Computed values

r2SCAN+rVV10 run on hydroxylated α-Al2O3(0001), with 15.3 bridging OH per nm², reaction O-H* + O-B(OH)2* → (O)2B(OH)* + H2O (condensation; following O-H* + BCl3 → O-BCl2* + HCl and then O-BCl2* + H2O → O-BCl(OH)* + HCl and then O-BCl(OH)* + H2O → O-B(OH)2* + HCl; the grafted B is bonded to one O of the surface), 1.37 nm² cell finished: post-reaction bond distance R(B-O) of the newly formed bond = 1.36 Å